First-principles data

Ba2MnGaTe5 (Cmc21) was studied in DFT-HSE06, where its computed band gap Eg equals 0.00 eV.
Within DFT-HSE06, C3H3MnNaO6 (P213) is found to have a computed band gap Eg of 5.03 eV.
Within DFT-r2SCAN, Ni4InSb12 (Im-3) is found to have a computed band gap Eg of 0.00 eV.
Within DFT-HSE06, manganese metasilicate garnet is found to have a computed band gap Eg of 4.15 eV.